Relaxed structures from a DFT study of Gd on Ga's site in GaAl7N8 (Cm)

They can include metastable forms and reference structures, such as a clean host or a free molecule. Learned potentials proposed many of the starting structures, and made any amorphous part.

A periodic cell (Al28Ga3GdN32), relaxed in r2SCAN with forces of up to 0.30 eV/Å left:
64
Lattice="-5.0094 -6.2314 -5.3961 5.0094 -6.2314 5.3961 -5.0098 -6.2314 5.3975" pbc="T T T"
Al -4.994 -7.846 -2.651
N -4.363 -9.389 -1.807
Al -2.474 -9.363 -1.792
N -4.416 -6.23 -1.83
Al -2.51 -6.23 -1.805
Al -2.472 -3.097 -1.792
N -6.983 -12.462 0.005
Al -5.018 -12.463 0.012
N -2.187 -12.46 -0.001
Ga -5.016 -9.355 -0.011
N -1.887 -9.36 0.008
N -6.95 -9.323 -0.015
Al -4.986 -6.23 -0.021
N -1.954 -6.231 -0.005
N -1.887 -3.101 0.009
Al -7.465 -10.851 0.941
N -4.453 -10.924 0.945
Al -2.57 -10.883 0.918
N -4.381 -7.775 0.86
Al -2.495 -7.797 0.891
N 0.631 -7.774 0.921
Al -2.494 -4.665 0.891
N 0.63 -4.688 0.92
N 0.705 -10.662 1.044
N 0.705 -1.799 1.045
Al -4.989 -7.801 2.622
N -6.89 -14.023 2.736
Al -5.007 -14.019 2.727
N -1.894 -14.025 2.696
N -6.889 -10.901 2.736
Al -5.006 -10.905 2.727
N -1.892 -10.897 2.694
Al 0.017 -10.846 2.746
N -1.875 -7.816 2.677
Al 0.009 -7.791 2.689
Al 0.008 -4.669 2.688
N -1.876 -4.645 2.678
N -4.286 -6.229 3.293
Al -2.436 -6.231 3.527
N -4.414 -15.592 3.599
Al -2.508 -15.581 3.589
N -4.368 -12.462 3.56
Al -2.472 -12.46 3.592
N -4.414 -9.332 3.6
Al -2.508 -9.342 3.589
N 0.648 -9.303 3.589
N 0.538 -6.23 3.587
Al 2.432 -6.231 3.572
Al -4.985 -15.517 5.417
Ga -5.013 -12.463 5.387
N -1.879 -12.461 5.388
Al -4.986 -9.406 5.417
N -1.94 -9.369 5.381
Ga -0.007 -9.337 5.385
Gd -4.964 -6.232 5.384
Al -2.492 -14.003 6.29
Al -2.493 -10.92 6.291
N 0.629 -10.917 6.255
Al -2.455 -7.842 6.337
N 0.558 -7.769 6.343
Al 2.441 -7.807 6.314
Al 0.019 -10.891 8.016
N -1.888 -14.004 8.09
N -1.889 -10.92 8.091

A periodic cell (Al28Ga3GdN32, charge +2), relaxed in r2SCAN with forces of up to 0.41 eV/Å left:
64
Lattice="-5.0094 -6.2314 -5.3961 5.0094 -6.2314 5.3961 -5.0098 -6.2314 5.3975" pbc="T T T"
Al -5.008 -7.797 -2.625
Al -7.512 -9.372 -1.825
Al -2.54 -9.275 -1.768
N -4.401 -6.231 -1.773
Al -2.491 -6.231 -1.784
Al -2.54 -3.187 -1.768
N -4.397 -9.306 -1.743
N -6.92 -9.326 -0.042
Ga -4.986 -9.325 0.05
N -1.901 -9.302 0.002
Al -0.004 -9.294 0.014
Al -5.009 -6.231 0.037
N -2.008 -6.231 0.022
Ga -0.068 -6.231 -0.027
N -1.901 -3.159 0.002
Al -0.004 -3.168 0.014
N -6.901 -12.463 0.066
Al -4.929 -12.462 0.115
Al -2.407 -10.857 0.85
N -4.312 -10.936 0.939
N 0.581 -7.773 0.865
N 0.582 -4.689 0.865
Al -7.394 -10.75 1.021
Al -2.531 -7.768 0.952
N -4.439 -7.729 1.038
Al -2.531 -4.694 0.953
N 0.724 -10.635 1.09
N 0.724 -1.828 1.09
Al 0.109 -7.911 2.648
Al 0.109 -4.551 2.648
Al -4.932 -14.017 2.74
N -1.89 -14.02 2.662
Al -4.932 -10.908 2.74
N -1.89 -10.905 2.661
Al -5.301 -7.881 2.697
N -1.829 -7.813 2.695
N -1.829 -4.649 2.696
N -6.822 -14.008 2.759
N -6.822 -10.917 2.76
Al 0.001 -10.897 2.771
Al 2.41 -6.231 3.374
N -4.424 -15.642 3.613
N -4.347 -12.463 3.575
Al -2.467 -12.462 3.571
N -4.424 -9.282 3.613
Al -2.502 -9.322 3.571
Al -1.629 -6.231 3.578
N 0.422 -6.231 3.602
N 0.612 -9.387 3.653
N 3.226 -6.231 5.078
Gd -4.273 -6.231 5.324
N -1.896 -12.463 5.374
N -1.911 -9.368 5.354
Ga 0.023 -9.369 5.446
Al -2.567 -14.02 6.191
Al -2.567 -10.905 6.191
Al 2.602 -7.836 6.247
N 0.697 -7.758 6.335
N 0.571 -10.965 6.434
Al -2.384 -7.944 6.417
N -2.172 -14.152 7.992
N -2.171 -10.773 7.992
Al -0.291 -10.812 8.093
N -0.588 -12.462 9.069

A periodic cell (Al28Ga3GdN32, charge -2), relaxed in r2SCAN with forces of up to 0.34 eV/Å left:
64
Lattice="-5.0094 -6.2314 -5.3961 5.0094 -6.2314 5.3961 -5.0098 -6.2314 5.3975" pbc="T T T"
Al -5.006 -7.855 -2.635
Al -2.591 -6.231 -2.047
Al -7.496 -9.391 -1.767
N -4.368 -9.404 -1.782
Al -2.474 -9.38 -1.781
N -4.509 -6.231 -1.778
Al -2.474 -3.082 -1.781
N -2.007 -6.231 -0.094
N -2.068 -12.461 0.034
N -6.971 -9.399 0.04
Ga -5.045 -9.393 0.018
N -1.907 -9.357 0.008
Al -0.004 -9.246 0.003
Al -5.01 -6.231 0.014
Ga -0.054 -6.23 -0.049
Al -0.004 -3.213 0.003
N -1.907 -3.105 0.008
Gd -9.768 -12.464 0.093
Al -2.514 -7.786 0.844
Al -2.514 -4.676 0.843
N -4.394 -10.942 0.948
Al -2.508 -10.894 0.938
N -4.401 -7.789 0.873
N 0.624 -7.741 0.896
N 0.624 -4.718 0.895
Al -7.547 -11.061 1.057
N 0.632 -10.533 1.075
N 0.632 -1.928 1.075
Al -4.983 -7.798 2.645
N -1.856 -7.818 2.625
N -1.855 -4.641 2.624
Al -4.963 -14.032 2.726
N -1.904 -14.046 2.742
Al -4.964 -10.892 2.726
N -1.904 -10.879 2.742
Al 0.032 -7.786 2.67
Al 0.032 -4.675 2.67
N -6.807 -14.108 2.791
N -6.807 -10.816 2.79
Al 0.004 -10.838 2.762
N -4.261 -6.231 3.29
Al -2.402 -6.23 3.463
N -4.382 -15.607 3.608
N -4.343 -12.462 3.555
Al -2.454 -12.462 3.623
N -4.381 -9.318 3.607
Al -2.487 -9.302 3.628
N 0.641 -9.289 3.614
N 0.621 -6.23 3.56
Al 2.507 -6.231 3.605
N -1.838 -6.23 5.229
N -1.895 -12.462 5.429
N -1.962 -9.293 5.435
Ga -0.035 -9.3 5.414
Al 0.041 -6.231 5.371
Al -2.499 -14.037 6.299
Al -2.499 -10.886 6.299
N 0.608 -10.904 6.269
N 0.617 -7.751 6.344
Al 2.503 -7.798 6.333
Al -2.537 -7.631 6.455
Al 0.027 -10.895 8.04
N -1.878 -14.001 8.099
N -1.877 -10.924 8.1

A periodic cell (Al28Ga3GdN32, charge -2, atomic moments summing to 1 μB), relaxed in r2SCAN with forces of up to 0.21 eV/Å left:
64
Lattice="-5.0094 -6.2314 -5.3961 5.0094 -6.2314 5.3961 -5.0098 -6.2314 5.3975" pbc="T T T"
Al -4.969 -7.823 -2.644
N -4.375 -9.377 -1.786
Al -2.489 -9.358 -1.787
Al -7.488 -9.332 -1.825
N -4.411 -6.23 -1.759
Al -2.509 -6.23 -1.78
Al -2.489 -3.103 -1.788
N -6.94 -12.462 0.004
N -6.94 -9.335 -0.028
Ga -5.011 -9.342 0.017
N -1.956 -9.322 0.021
N -1.981 -6.23 0.02
Ga -0.022 -6.23 -0.015
N -1.955 -3.138 0.02
N -4.45 -10.934 0.934
Al -2.553 -10.889 0.892
N -4.428 -7.778 0.936
Al -2.537 -7.786 0.927
N 0.589 -7.822 0.856
Al -2.536 -4.673 0.927
N 0.589 -4.638 0.856
Al -7.45 -10.857 0.952
N 0.76 -10.665 1.103
N 0.761 -1.798 1.106
Al 0.03 -7.82 2.646
Al 0.03 -4.641 2.647
Al -4.984 -13.998 2.714
N -1.861 -14.008 2.676
Al -4.985 -10.925 2.715
N -1.861 -10.915 2.675
N -1.844 -7.826 2.682
N -1.844 -4.634 2.682
N -6.866 -14.012 2.752
N -6.866 -10.912 2.752
Al 0.041 -10.87 2.751
Al -5.03 -7.813 2.77
N -4.194 -6.229 3.26
Al -2.388 -6.23 3.524
N 0.529 -6.231 3.535
N -4.344 -15.507 3.552
N -4.355 -12.462 3.556
Al -2.464 -12.462 3.578
N -4.344 -9.416 3.553
Al -2.478 -9.36 3.571
N 0.634 -9.315 3.609
Al 2.434 -6.231 3.561
Al -5.03 -15.658 5.344
Al -5.029 -9.265 5.345
Gd -4.943 -6.235 5.317
N -1.909 -12.462 5.382
N -1.93 -9.357 5.368
Ga -0.002 -9.349 5.412
Al 0.035 -6.23 5.374
N 2.793 -6.23 5.383
Al -0.004 -12.462 5.45
Al -2.537 -14.026 6.259
Al -2.536 -10.898 6.26
N 0.582 -10.914 6.331
Al -2.44 -7.836 6.348
N 0.56 -7.758 6.33
Al 2.458 -7.802 6.289
N -1.96 -14.021 8.049
N -1.959 -10.903 8.05
Al -0.02 -10.877 8.163

A periodic cell (Al28Ga3GdN32, charge -1, atomic moments summing to 0.5 μB), relaxed in r2SCAN with forces of up to 0.28 eV/Å left:
64
Lattice="-5.0094 -6.2314 -5.3961 5.0094 -6.2314 5.3961 -5.0098 -6.2314 5.3975" pbc="T T T"
Al -4.983 -7.837 -2.644
Al -7.514 -9.352 -1.82
N -4.366 -9.38 -1.788
Al -2.479 -9.359 -1.791
N -4.416 -6.232 -1.798
Al -2.512 -6.234 -1.799
Al -2.486 -3.102 -1.8
N -1.901 -9.354 0.009
N -6.954 -9.325 -0.031
Ga -5.019 -9.344 0.014
Al 0.014 -9.292 0.018
Al -5.001 -6.241 0.014
N -1.971 -6.239 0.001
N -1.946 -3.134 0.006
N -4.451 -10.934 0.929
Al -2.563 -10.891 0.91
Al -7.473 -10.85 0.935
N -4.412 -7.777 0.926
Al -2.522 -7.799 0.911
N 0.612 -7.759 0.886
Al -2.512 -4.676 0.896
N 0.606 -4.627 0.875
N 0.71 -10.646 1.045
N 0.752 -1.784 1.089
N -6.872 -14.022 2.745
Al -4.996 -14.025 2.723
N -1.887 -14.027 2.681
N -6.886 -10.912 2.731
Al -4.997 -10.933 2.706
N -1.869 -10.917 2.679
Al 0.029 -10.859 2.732
N -1.861 -7.819 2.68
Al 0.02 -7.792 2.664
N -1.86 -4.638 2.67
Al 0.019 -4.642 2.657
Al -5.029 -7.808 2.768
N -4.242 -6.187 3.283
N -4.35 -9.421 3.545
Al -2.415 -6.223 3.519
N -4.412 -15.591 3.595
N -4.362 -12.478 3.553
Al -2.468 -12.463 3.581
Al -2.484 -9.364 3.573
N 0.635 -9.306 3.58
N 0.535 -6.22 3.554
Al 2.436 -6.244 3.564
Al -5.024 -9.277 5.334
N -1.895 -12.455 5.381
Ga -5.026 -12.429 5.378
N -1.927 -9.36 5.373
Ga 0 -9.339 5.376
Gd -4.946 -6.265 5.36
N -1.953 -6.229 5.395
Al 0.013 -6.229 5.383
N 2.82 -6.217 5.385
Al -2.513 -14.005 6.267
Al -2.517 -10.901 6.274
N 0.61 -10.915 6.26
Al -2.436 -7.837 6.344
N 0.559 -7.767 6.335
Al 2.452 -7.806 6.285
Al 0.016 -10.889 8.02
N -1.949 -14.018 8.051
N -1.898 -10.916 8.082

A periodic cell (Al28Ga3GdN32, charge +1, atomic moments summing to 0.8 μB), relaxed in r2SCAN with forces of up to 0.16 eV/Å left:
64
Lattice="-5.0094 -6.2314 -5.3961 5.0094 -6.2314 5.3961 -5.0098 -6.2314 5.3975" pbc="T T T"
Al -5.005 -7.833 -2.642
N -4.371 -9.378 -1.803
Al -2.482 -9.353 -1.788
N -4.417 -6.23 -1.825
Al -2.509 -6.226 -1.802
Al -2.485 -3.104 -1.794
Al -5.01 -12.457 0.013
Ga -5.021 -9.366 -0.011
N -1.896 -9.361 0.006
N -6.956 -9.328 -0.008
Al 0.009 -9.304 0.022
Al -4.998 -6.225 -0.027
N -1.955 -6.226 -0.003
Ga -0.007 -6.234 -0.003
Al 0.005 -3.172 0.02
N -1.896 -3.092 0.004
Al -7.475 -10.853 0.946
N -4.442 -10.923 0.95
Al -2.549 -10.894 0.915
N -4.377 -7.765 0.862
Al -2.485 -7.797 0.883
N 0.622 -7.789 0.914
Al -2.487 -4.657 0.883
N 0.625 -4.675 0.918
N 0.678 -10.729 1.01
N 0.694 -1.77 1.044
Al -5.027 -7.852 2.595
N -6.887 -14.018 2.739
Al -5.002 -14.009 2.732
N -1.899 -14.022 2.697
N -6.89 -10.9 2.731
Al -5.006 -10.905 2.73
N -1.899 -10.895 2.698
Al 0.005 -10.865 2.73
N -1.878 -7.818 2.673
Al 0.013 -7.8 2.684
Al 0.015 -4.659 2.688
N -1.875 -4.633 2.672
N -4.257 -6.217 3.171
Al -2.36 -6.225 3.509
N -4.415 -15.592 3.605
Al -2.508 -15.572 3.592
N -4.369 -12.456 3.569
Al -2.474 -12.457 3.594
N -4.417 -9.318 3.609
Al -2.507 -9.346 3.589
N 0.636 -9.32 3.578
N 0.529 -6.23 3.585
Al 2.424 -6.226 3.577
Gd -4.902 -6.267 5.294
N -1.886 -12.46 5.393
N -1.947 -9.36 5.386
Ga -0.009 -9.321 5.374
N -1.989 -6.231 5.389
N 2.89 -6.23 5.386
Al -2.503 -14.002 6.288
Al -2.5 -10.918 6.289
N 0.63 -10.915 6.252
Al -2.444 -7.837 6.35
N 0.561 -7.763 6.343
Al 2.452 -7.793 6.312
Al -0.015 -10.826 7.99
N -1.9 -14.001 8.094
N -1.899 -10.915 8.093

A periodic cell (Al56Ga7GdN64), relaxed in r2SCAN with forces of up to 0.12 eV/Å left:
128
Lattice="-10.0192 -6.2314 0.0014 10.0192 -6.2314 -0.0014 -0.0004 -6.2314 10.7936" pbc="T T T"
N -1.91 -9.349 0.011
Al 0.006 -9.289 0.024
N -6.991 -6.232 0.003
Al -5.043 -6.231 0.002
N 3.113 -6.232 0.001
Al 5.028 -6.231 0.001
Al 0.006 -3.175 0.025
N -1.91 -3.115 0.011
Al -2.57 -10.886 0.92
Al 2.539 -10.853 0.942
Al -7.481 -7.842 0.943
Al -2.519 -7.787 0.907
N 0.614 -7.78 0.927
Al 2.508 -7.775 0.906
N 5.574 -7.776 0.94
Al 7.449 -7.809 0.92
N -4.417 -7.75 0.923
N -4.417 -4.712 0.922
Al -2.519 -4.676 0.907
N 0.614 -4.683 0.928
Al 2.508 -4.688 0.906
N 5.575 -4.686 0.94
N 0.689 -10.678 1.04
N 0.689 -1.785 1.04
N -1.903 -10.901 2.7
Al 0.003 -10.86 2.744
N 3.131 -10.907 2.727
Al 5.019 -10.906 2.712
N -6.889 -7.788 2.728
Al -5 -7.788 2.714
N -1.905 -7.795 2.698
Al 0 -7.786 2.703
N 3.094 -7.785 2.708
Al 4.989 -7.791 2.713
N 8.116 -7.794 2.699
N -1.905 -4.668 2.698
Al 0 -4.677 2.704
N 3.094 -4.677 2.708
Al 4.989 -4.671 2.713
Al 0.002 -1.603 2.745
Al -2.496 -12.463 3.595
N 0.586 -12.463 3.592
Al 2.497 -12.463 3.596
Al -7.505 -9.349 3.609
N -4.418 -9.349 3.603
Al -2.519 -9.347 3.597
N 0.621 -9.324 3.594
Al 2.514 -9.344 3.607
N 5.601 -9.344 3.602
Al 7.5 -9.348 3.595
N -4.378 -6.231 3.567
Al -2.486 -6.231 3.598
N 0.581 -6.231 3.597
Al 2.481 -6.231 3.597
N 5.625 -6.231 3.559
N 0.621 -3.139 3.595
N -1.907 -12.463 5.396
Al -0.001 -12.463 5.399
N 3.044 -12.463 5.398
Ga 4.998 -12.462 5.396
Ga -0.018 -9.352 5.399
N -6.91 -9.345 5.402
Al -5.007 -9.345 5.4
N -1.969 -9.348 5.398
N 3.109 -9.349 5.4
Al 5.012 -9.348 5.399
N 8.05 -9.346 5.397
Ga 10.002 -9.341 5.398
N -1.905 -6.231 5.399
Al 0.004 -6.231 5.391
N 3.048 -6.231 5.396
Ga 5.001 -6.231 5.397
Al -2.504 -14.015 6.304
N 0.607 -13.985 6.322
Al 2.5 -14.026 6.301
Al -7.513 -10.897 6.298
N -4.393 -10.873 6.317
Al -2.505 -10.91 6.303
N 0.606 -10.94 6.322
Al 2.5 -10.9 6.301
N 5.618 -10.873 6.318
Al 7.509 -10.91 6.299
N -4.401 -7.82 6.319
Al -2.51 -7.784 6.301
N 0.615 -7.775 6.278
Al 2.506 -7.797 6.296
N 5.626 -7.82 6.315
N 0.615 -4.687 6.279
Al 0.007 -7.799 8.033
Al 0.007 -4.664 8.034
N -1.906 -14.018 8.102
Al -0.004 -14.016 8.099
N 3.094 -14.027 8.093
Al 4.989 -14.027 8.088
N -6.884 -10.88 8.084
Al -4.997 -10.894 8.093
N -1.905 -10.909 8.101
Al -0.004 -10.909 8.099
N 3.094 -10.899 8.093
Al 4.989 -10.899 8.088
N 8.12 -10.916 8.095
N -1.899 -7.779 8.096
N 3.135 -7.815 8.082
Al 5.023 -7.801 8.091
N 0.712 -6.232 8.719
Al -7.457 -12.463 8.926
Al -2.484 -15.586 8.997
N 0.58 -15.587 8.998
Al 2.491 -15.58 8.987
N -4.436 -12.463 8.998
Al -2.526 -12.463 8.993
N 0.621 -12.463 8.956
Al 2.522 -12.463 8.998
N 5.552 -12.463 8.967
Al 7.438 -12.463 8.967
N 5.641 -9.356 8.953
N -4.378 -9.339 8.954
Al -2.485 -9.341 8.997
N 0.58 -9.338 8.998
Al 2.491 -9.346 8.986
N 3.06 -15.561 10.779
Gd -9.982 -12.462 10.779
N -1.972 -12.463 10.79
Ga -0.017 -12.463 10.787
N 7.842 -12.464 10.789
N 3.06 -9.365 10.778
Ga -5.022 -9.349 10.783
Ga 4.998 -9.345 10.782

A periodic cell (Al56Ga7GdN64, charge +1, atomic moments summing to 0.8 μB), relaxed in r2SCAN:
128
Lattice="-10.0192 -6.2314 0.0014 10.0192 -6.2314 -0.0014 -0.0004 -6.2314 10.7936" pbc="T T T"
N -1.911 -9.348 0.012
Al -0.007 -9.297 0.024
Al -5.039 -6.234 0.002
N 3.112 -6.234 0.002
Al 5.023 -6.233 0.004
Al -0.008 -3.182 0.025
N -1.91 -3.118 0.013
Al -2.541 -10.897 0.92
Al 2.541 -10.855 0.946
N -4.423 -7.752 0.923
Al -2.522 -7.789 0.91
N 0.615 -7.793 0.928
Al 2.51 -7.777 0.909
N 5.594 -7.77 0.936
Al 7.473 -7.802 0.92
N -4.423 -4.715 0.922
Al -2.522 -4.678 0.91
N 0.617 -4.68 0.93
Al 2.513 -4.692 0.91
N 5.596 -4.697 0.935
N 0.669 -10.722 1.027
Al -7.468 -7.847 0.951
N 0.676 -1.768 1.047
N -1.901 -10.902 2.705
Al -0.004 -10.877 2.748
N 3.129 -10.912 2.723
N -6.887 -7.787 2.728
Al -4.996 -7.789 2.718
N -1.905 -7.797 2.699
Al -0.003 -7.788 2.704
N 3.101 -7.789 2.706
Al 4.998 -7.791 2.711
N 8.118 -7.796 2.704
Al -4.999 -4.676 2.716
N -1.904 -4.67 2.699
Al -0.002 -4.681 2.705
N 3.103 -4.679 2.706
Al 5 -4.675 2.71
Al 10.013 -7.826 2.759
Al -2.494 -12.464 3.599
N 0.589 -12.466 3.6
Al 2.498 -12.465 3.602
Al -7.494 -9.353 3.608
N -4.415 -9.351 3.603
Al 7.501 -9.351 3.596
Al -2.517 -9.348 3.597
N 0.627 -9.33 3.586
Al 2.523 -9.347 3.605
N 5.604 -9.346 3.601
N -4.377 -6.232 3.569
Al -2.486 -6.233 3.597
N 0.589 -6.235 3.592
Al 2.492 -6.234 3.594
N 5.631 -6.233 3.559
N 0.629 -3.142 3.591
Ga -0.017 -15.56 5.393
N -1.902 -12.464 5.4
Al 0.001 -12.463 5.406
N 3.045 -12.464 5.401
Ga 4.998 -12.464 5.398
Ga -0.016 -9.368 5.389
N 3.114 -9.355 5.398
Al 5.017 -9.352 5.397
N -6.904 -9.342 5.4
Al -5.001 -9.344 5.399
N -1.962 -9.348 5.4
N 8.057 -9.348 5.399
N -1.9 -6.232 5.4
Al 0.003 -6.232 5.377
N 3.056 -6.232 5.395
Ga 5.01 -6.232 5.393
Al -2.501 -14.016 6.305
N 0.609 -13.988 6.329
Al 2.506 -14.025 6.303
Al -7.493 -10.894 6.286
N -4.388 -10.872 6.314
Al -2.5 -10.911 6.305
N 0.609 -10.938 6.329
Al 2.506 -10.902 6.303
N 5.62 -10.876 6.322
Al 7.506 -10.912 6.295
N -4.398 -7.82 6.323
Al -2.513 -7.784 6.297
N 0.63 -7.772 6.27
Al 2.527 -7.802 6.284
N 5.63 -7.823 6.312
N 0.629 -4.693 6.269
Al -0.02 -17.068 8.001
Al -0.02 -7.856 7.999
N -1.906 -14.019 8.105
Al -0.006 -14.012 8.103
N 3.096 -14.027 8.097
Al 4.992 -14.025 8.091
N -6.875 -10.872 8.076
Al -4.983 -10.888 8.089
N -1.906 -10.908 8.106
Al -0.006 -10.914 8.103
N 3.096 -10.901 8.098
Al 4.991 -10.903 8.091
N 8.12 -10.914 8.096
N -1.898 -7.78 8.098
N 3.142 -7.823 8.074
Al 5.036 -7.808 8.087
N 0.745 -6.227 8.579
Al -7.379 -12.462 8.904
Al -2.491 -15.583 9.002
N 0.583 -15.591 9.002
Al 2.498 -15.576 8.989
N -4.443 -12.464 8.997
Al -2.527 -12.464 8.995
N 0.621 -12.463 8.963
Al 2.523 -12.464 9
N 5.565 -12.464 8.977
Al 7.445 -12.463 8.975
Al 2.498 -9.351 8.989
N 5.639 -9.359 8.956
N -4.379 -9.337 8.958
Al -2.49 -9.344 9.002
N 0.583 -9.331 9.006
Gd 0.121 -6.253 10.68
N 3.057 -15.566 10.784
Ga 5.002 -15.576 10.787
N -7.013 -12.467 10.783
N -1.974 -12.465 10.792
Ga -0.022 -12.468 10.791
N 7.925 -12.466 10.788
N 3.058 -9.367 10.783
Ga 5.005 -9.354 10.788

A periodic cell (Al28Ga3GdN32), relaxed in HSE06:
64
Lattice="-5.0094 -6.2314 -5.3961 5.0094 -6.2314 5.3961 -5.0098 -6.2314 5.3975" pbc="T T T"
Al -4.992 -7.844 -2.653
N -4.365 -9.388 -1.806
Al -2.473 -9.362 -1.792
N -4.416 -6.23 -1.827
Al -2.511 -6.23 -1.804
Al -2.473 -3.098 -1.792
N -6.98 -12.461 0.003
Al -5.01 -12.462 0.009
Ga -5.018 -9.356 -0.012
N -1.89 -9.362 0.008
N -6.949 -9.325 -0.015
Al -4.988 -6.23 -0.019
N -1.956 -6.231 -0.003
N -1.89 -3.099 0.008
Al -7.462 -10.852 0.942
N -4.452 -10.922 0.946
Al -2.567 -10.888 0.917
N -4.384 -7.778 0.862
Al -2.497 -7.798 0.891
N 0.628 -7.774 0.913
Al -2.496 -4.663 0.891
N 0.628 -4.686 0.913
N 0.704 -10.672 1.04
N 0.705 -1.788 1.04
Al -4.99 -7.797 2.625
N -6.889 -14.022 2.737
Al -5.005 -14.02 2.729
N -1.894 -14.026 2.695
N -6.888 -10.902 2.737
Al -5.005 -10.904 2.729
N -1.894 -10.898 2.695
Al 0.018 -10.848 2.743
N -1.876 -7.817 2.677
Al 0.01 -7.793 2.684
Al 0.009 -4.668 2.684
N -1.876 -4.644 2.677
N -4.288 -6.23 3.308
Al -2.434 -6.23 3.526
N -4.414 -15.594 3.601
Al -2.508 -15.581 3.589
N -4.368 -12.462 3.562
Al -2.47 -12.462 3.592
N -4.414 -9.329 3.602
Al -2.508 -9.343 3.589
N 0.645 -9.304 3.59
N 0.537 -6.23 3.582
Al 2.431 -6.23 3.571
Al -4.988 -15.523 5.418
Ga -5.016 -12.462 5.385
N -1.881 -12.462 5.39
Al -4.988 -9.4 5.418
N -1.94 -9.367 5.381
Ga -0.008 -9.336 5.384
Gd -4.957 -6.232 5.383
N 2.837 -6.23 5.392
Al -2.494 -14.004 6.29
Al -2.494 -10.919 6.29
N 0.625 -10.914 6.258
Al -2.453 -7.84 6.338
N 0.558 -7.77 6.343
Al 2.442 -7.804 6.313
Al 0.019 -10.895 8.021
N -1.891 -14.005 8.091
N -1.891 -10.918 8.091

A periodic cell (Al28Ga3GdN32, charge +1, net moment 1 μB), relaxed in HSE06:
64
Lattice="-5.0094 -6.2314 -5.3961 5.0094 -6.2314 5.3961 -5.0098 -6.2314 5.3975" pbc="T T T"
Al -5.004 -7.824 -2.651
N -4.37 -9.37 -1.804
Al -2.483 -9.349 -1.778
N -4.418 -6.23 -1.811
Al -2.513 -6.23 -1.793
Al -2.483 -3.111 -1.778
Al -5.007 -12.462 0.027
N -2.121 -12.462 0.002
Ga -5.02 -9.367 -0.012
N -1.896 -9.36 0.016
N -6.953 -9.329 0.001
Al 0.009 -9.298 0.034
Al -4.997 -6.23 -0.017
N -1.955 -6.23 0.007
Ga -0.008 -6.23 0.002
Al 0.009 -3.162 0.034
N -1.895 -3.1 0.016
Al -2.551 -10.893 0.927
N -4.38 -7.77 0.875
Al -2.486 -7.798 0.895
N 0.626 -7.784 0.921
Al -2.486 -4.662 0.895
N 0.626 -4.676 0.921
Al -7.474 -10.854 0.955
N -4.444 -10.923 0.954
N 0.675 -10.723 1.024
N 0.676 -1.738 1.024
Al -5.036 -7.882 2.596
N -6.891 -14.02 2.74
Al -5.004 -14.01 2.738
N -1.901 -14.025 2.709
N -6.891 -10.904 2.74
Al -5.004 -10.914 2.738
N -1.901 -10.898 2.709
Al 0.005 -10.868 2.745
N -1.868 -7.824 2.682
Al 0.021 -7.807 2.689
Al 0.021 -4.654 2.689
N -1.867 -4.636 2.682
N -4.239 -6.23 3.149
Al -2.315 -6.23 3.523
N -4.416 -15.598 3.616
Al -2.505 -15.575 3.6
N -4.371 -12.462 3.578
Al -2.476 -12.462 3.603
N -4.416 -9.325 3.616
Al -2.505 -9.348 3.6
N 0.639 -9.322 3.592
N 0.523 -6.23 3.595
Al 2.417 -6.23 3.587
Gd -4.91 -6.23 5.276
N -1.885 -12.462 5.402
N -1.944 -9.363 5.397
Ga -0.011 -9.324 5.384
N -1.988 -6.23 5.396
Al -2.501 -14.003 6.294
Al -2.501 -10.92 6.294
N 0.629 -10.922 6.271
Al 2.458 -7.798 6.323
Al -2.465 -7.838 6.351
N 0.565 -7.769 6.351
Al -0.027 -10.81 7.992
N -1.902 -14.006 8.106
N -1.902 -10.918 8.107

A periodic cell (Al28Ga3GdN32, charge +2), relaxed in HSE06 with forces of up to 0.26 eV/Å left:
64
Lattice="-5.0094 -6.2314 -5.3961 5.0094 -6.2314 5.3961 -5.0098 -6.2314 5.3975" pbc="T T T"
Al -5.006 -7.797 -2.628
Al -7.51 -9.371 -1.827
Al -2.541 -9.274 -1.771
N -4.403 -6.231 -1.772
Al -2.491 -6.231 -1.785
Al -2.541 -3.188 -1.77
N -4.399 -9.303 -1.738
N -6.913 -9.325 -0.047
N -1.901 -9.303 0.001
Al -0.002 -9.3 0.016
Al -5.008 -6.231 0.042
N -2.007 -6.231 0.022
Ga -0.069 -6.231 -0.027
N -1.901 -3.159 0.001
Al -0.002 -3.162 0.015
N -6.907 -12.462 0.068
Al -4.932 -12.462 0.117
Ga -4.983 -9.323 0.053
Al -2.409 -10.857 0.847
N -4.311 -10.935 0.937
N 0.579 -7.772 0.86
N 0.58 -4.689 0.86
Al -7.39 -10.743 1.022
Al -2.533 -7.767 0.953
N -4.442 -7.73 1.043
Al -2.533 -4.695 0.953
N 0.73 -10.641 1.087
N 0.73 -1.821 1.087
Al 0.11 -7.919 2.644
Al 0.11 -4.543 2.644
Al -4.926 -14.018 2.74
N -1.889 -14.019 2.657
Al -4.926 -10.907 2.74
N -1.889 -10.906 2.656
Al -5.304 -7.874 2.705
N -1.828 -7.814 2.695
N -1.828 -4.648 2.695
N -6.817 -14.007 2.76
N -6.817 -10.918 2.761
Al 0.004 -10.897 2.768
Al 2.401 -6.231 3.369
N -4.425 -15.647 3.613
N -4.348 -12.462 3.577
Al -2.466 -12.462 3.569
N -4.425 -9.278 3.613
Al -2.501 -9.322 3.569
Al -1.63 -6.231 3.579
N 0.41 -6.231 3.598
N 0.61 -9.39 3.658
N 3.25 -6.231 5.054
N -1.904 -9.368 5.349
Gd -4.286 -6.231 5.342
N -1.896 -12.463 5.373
Ga 0.026 -9.37 5.449
Al -2.568 -14.023 6.186
Al -2.568 -10.902 6.186
Al 2.6 -7.836 6.244
N 0.698 -7.758 6.333
N 0.567 -10.964 6.439
Al -2.381 -7.95 6.418
N -2.172 -14.151 7.988
N -2.172 -10.774 7.988
Al -0.294 -10.82 8.101
N -0.615 -12.462 9.114
